Formula  System  Theory  Remark  XPS chemical shift of Ni 2p3/2 from the substrate component [eV]
clean (010) face of orthorhombic NiSi (Pnma, shortest axis b)  surface Ni atom (bonded to 4 Si, and to N of the adsorbate; 0.1 Å above the adsorbate-free surface's top heavy atom) beside intact adsorbed N2O, coverage 0.89 × 10¹⁴ cm⁻²  PBEsol ΔSCF on r2SCAN+rVV10 geometries  its lab check passed, but had no case like this; the thin slab distorts; the surface is metastable, as it has a lower form; at best metastable, as a reacted form is lower; a bond of the surface opens  -0.74